Calculated properties

(11$\bar{2}$0) face of 4H-SiC, initially bare, after uptake of 11.2 F per square nanometre, reaction F(g) → F(surface), surface unit cell of 1.07 nm²
functional: rev-vdW-DF2//r2SCAN+rVV10
remark: r2SCAN+rVV10 missed its lab check on metals; a rebuilt layer, which a real surface needn't reach
coverage-averaged reaction energy, 0 → this coverage: -5.55 eV

Ge(111) with 1 ML on-top Cl (one per top Ge) and 1.6 O/nm² adsorbed, reaction O(g) → O(surface), surface unit cell of 1.25 nm²
functional: RPBE//r2SCAN+rVV10
remark: r2SCAN+rVV10 missed its lab check on metals; a rebuilt layer, which a real surface needn't reach
coverage-averaged reaction energy, 0 → this coverage: -4.19 eV

initially bare α-Al2O3(1-102), after replacing 4.1 O per nm² by S, reaction O(surface) + 1/2 S2(g) → S(surface) + 1/2 O2(g), surface unit cell of 1.22 nm²
functional: r2SCAN+rVV10
remark: not checked against measurements
coverage-averaged reaction energy, 0 → this coverage: 2.38 eV

clean (2×2) adatom-reconstructed Si(111) surface, with rest atoms, after uptake of 11.7 I atoms/nm², reaction I(g) → I(surface), surface unit cell of 1.53 nm²
functional: HSE06//r2SCAN+rVV10
remark: r2SCAN+rVV10 missed its lab check on metals; a rebuilt layer, which a real surface needn't reach
coverage-averaged reaction energy, 0 → this coverage: -1.94 eV

F-modified monoclinic ZrO$_2$(001) carrying 7.5 bridging F per nm², after each of 0.9 O per nm² was replaced by 2 F, reaction O(surface) + 2 HF(g) → 2 F(surface) + H2O(g), surface unit cell of 1.07 nm²
functional: (RPA+rSE)@PBEsol//r2SCAN+rVV10
remark: not checked against measurements; a rebuilt layer, which a real surface needn't reach; rSE may overbind here
coverage-averaged reaction energy, 0 → this coverage: -1.95 eV

F/Au(111) with 20.6 F atoms nm⁻² adsorbed on the originally clean surface, reaction F(g) → F(surface), surface unit cell of 0.87 nm²
functional: rev-vdW-DF2//r2SCAN+rVV10
remark: r2SCAN+rVV10 missed its lab check; a rebuilt layer, which a real surface needn't reach
coverage-averaged reaction energy, 0 → this coverage: -2.70 eV

fluorine-covered rutile GeO$_2$(110) carrying 5.6 terminally bound and 5.6 bridge-bonded F per nm², onto which 0.9 HF per nm² have been adsorbed, reaction HF(g) → HF(surface, split or whole), surface unit cell of 1.07 nm²
functional: rev-vdW-DF2//r2SCAN+rVV10
remark: not checked against measurements; sensitive to the slab's thickness
coverage-averaged reaction energy, 0 → this coverage: -0.26 eV